Crystal  Case  Method  Remark  Result
clean TiN(100)  reaction [C6H6N]* + TiI4 → I* + [C6H6N]TiI3* at a full inhibitor layer of aniline (bound by aniline → C6H6N* + ½ H2; 4.5 per nm²), 1.78 nm² supercell  rev-vdW-DF2//r2SCAN+rVV10  not checked against measurements; a product has no bond to the surface, and might desorb; other bonds change too  reaction energy before product desorption, relative to the separated reactants 0.23 eV
α-cristobalite SiO2(101) with 4.9 single silanols per nm²  reaction O-H* + Ru(PhEt)(Et-chd) → O-Ru(Et-chd)(PhEt·H)* (Ru(PhEt)(Et-chd) = (1-ethyl-1,4-cyclohexadiene)(ethylbenzene)ruthenium), 1.63 nm² cell  r2SCAN+rVV10  this method missed its lab check on barriers; a lower path may exist  activation barrier from the adsorbed state 1.81 eV; transition-state energy relative to the separated reactants 0.80 eV
amorphous HfO2 surface with an OH density of 6.7 nm⁻²  tris(cyclopentadienyl)lanthanum adsorbed on a full inhibitor layer of butanethiol (bound by BuSH + OH* → C4H9S* + H2O; 3.3 per nm²), less one molecule per cell,, 10 Pa gas pressure, 1.19 nm² cell  transition-state theory on rev-vdW-DF2//r2SCAN+rVV10  not checked against measurements; one patch of a glass that a learned potential made; with estimated vibrations  lg θ_eq for molecular adsorption at 250 °C, with no reactions considered -2.7
clean W(110)  tetrakis(dimethylamido)hafnium adsorbed on a full inhibitor layer of CF3C2H4SH (bound by CF3C2H4SH → C3H4SF3* + ½ H2; 6.1 per nm²), less one molecule per cell,, 10 Pa gas pressure, 1.48 nm² cell  transition-state theory on rev-vdW-DF2//r2SCAN+rVV10  not checked against measurements; the reference layer relaxed to a lower form; with estimated vibrations  lg θ_eq for molecular adsorption at 250 °C, with no reactions considered -11.4